First-principles data

Formula & Case & Functional & Remark & Result \\
\hline
stack of monoclinic HfO2(010) between TiN(001) electrodes with 7.5 more O per nm² & interface 2 & r2SCAN & one small model of the interface & n_Ti-O (areal density of electrode-to-oxide bonds) 22.5 per nm²; mean Ti-O bond length across the electrode/oxide interface 1.97 Å \\
unsupported monoclinic θ-Al2O3(001) film (C2/m, 2 cation layers) & indexed on a 11.8 × 2.9 × 5.6 Å cell, bare & HSE06 on r2SCAN+rVV10 geometries & not checked against measurements & energy of the crystal that it was cut from relative to the bulk α (corundum, R-3c) phase 44.9 meV per cation \\
pair of neutral Na and Hf atoms in vacuum & lowest electronic state found, classical scattering by the repulsive part of the potential, by centre-of-mass energy & scalar-relativistic MP2 & not checked against measurements; less sure, as one determinant describes the pair poorly & elastic momentum-transfer cross section Qm at 100 eV 3.57 Å²; elastic momentum-transfer cross section Qm at 300 eV 2.05 Å²; elastic momentum-transfer cross section Qm at 1000 eV 1.07 Å²; elastic momentum-transfer cross section Qm at 3000 eV 0.534 Å² \\
(11-24)[1-100] symmetric tilt grain boundary in hcp Re & - & RPBE & the same calculation in r2SCAN missed its lab check & grain boundary energy 1.580 J/m² \\
the gas-phase dissociation SiH2(thf)⁺ → SiH2 + THF⁺ & thf: tetrahydrofuran & ωB97M-V//ωB97X-D3(BJ) & not checked against measurements & dissociation energy D_0 3.51 eV \\
α-quartz O2Si & Zn_Si, net spin 1 μB at charge -1 and 0 μB at charge -2 & HISS & such values missed their lab check & E(q = -1, Req of q = -2) − E(q = -1, Req of q = -1) 1.17 eV; mean number of phonons emitted (Huang–Rhys factor) on relaxing in charge state -1 from the charge -2 geometry 32; effective phonon frequency ħΩ for charge state -1 in the -1/-2 configuration coordinate diagram 28 meV; E(q = -2, Req of q = -1) − E(q = -2, Req of q = -2) 1.73 eV; mean number of phonons emitted (Huang–Rhys factor) on relaxing in charge state -2 from the charge -1 geometry 41; effective phonon frequency ħΩ for charge state -2 in the -1/-2 configuration coordinate diagram 37 meV \\
niobium and nitrogen co-doped monoclinic Hf0.5Zr0.5O2 (P21/c) with cation-site and anion-site dopant fractions of 12.5% and 6.25% respectively & stress-free, one quasi-random Hf14Zr14Nb4O60N4 cell & LDA & not checked against measurements & energy relative to the polar o-phase (Pca2_1) -57.1 meV per formula unit \\
Y- and Nb-codoped o-HfO2 (Pca2₁), Y at 6.25% and Nb at 6.25% of the cation sublattice & (001) film at +2% biaxial strain, one quasi-random Hf28Y2Nb2O64 cell & r2SCAN+rVV10 & - & crystal volume per cation-sublattice site 34.28 Å3; mean anion polar displacement (fluorite reference) 0.260 Å; mean in-plane stress (tensile positive) 8.2 GPa \\